formula	case	theory	remark	result
aqueous reaction of water with the Al₂O₃ model cluster AlCl₂(H₂O)-OAl(OH)₂(H₂O) that breaks the Al–O bond	3 extra explicit H2O, pure water, hydrolysis reaction	r²SCAN-D4/SMD//B3LYP-D4	this method missed its lab check; the metal has fewer neighbors than in many solids, so may react far more easily than its film; the metal may hold too few waters; ωB97M-V's barriers on metals are below measured ones; forms with a further bridge, which can be much lower, were left out	Gibbs energy barrier at 25 °C (largest rise from the reactants or any minimum reached first) 46.9 kJ/mol; log10 of the Eyring rate per bond in s⁻¹ (25 °C, in pure water) 4.6
aqueous cleavage of the Si-H bond of Si-H at a corner of a ten-atom cage cut from silicon and capped with H, as on a (111) face (a cluster model of silicon) by water (helped by NH3)	3 additional explicit water molecules, 1 M etchant, associative mechanism	ωB97M-V/SMD//B3LYP-D4	this method missed its lab check	Gibbs energy barrier at 25 °C (largest rise from the reactants or any minimum reached first) 115.9 kJ/mol; log10 of the Eyring rate per bond in s⁻¹ (25 °C, 1 mol/L of etchant) -7.5; log10 of the second-order Eyring rate constant per bond in L mol⁻¹ s⁻¹ (25 °C, dilute limit) -7.5